DFT results

The reaction HfCp(NMe2)3 → C11H22HfN3* + H* (by C-H scission; HfCp(NMe2)3 = (cyclopentadienyl)tris(dimethylamido)hafnium) at a full inhibitor layer of butanethiol (bound by BuSH → C4H9* + S* + ½ H2; 2.7 per nm²), less one molecule per cell, on W(110) (clean surface) (1.48 nm² cell, gas at 10 Pa) was studied in transition-state theory on rev-vdW-DF2//r2SCAN+rVV10 (remark: not checked against measurements; an unconfirmed saddle; with estimated vibrations), where its Arrhenius activation energy at 250 °C, relative to the adsorbed state equals 0.35 eV, its log k (base 10, k in s⁻¹) for the surface reaction from the adsorbed state at 250 °C equals 9.8, its log10 kr (reverse reaction, kr in s⁻¹) at 250 °C equals 3.7 and its log10 of the reactive sticking coefficient at 250 °C equals -2.7.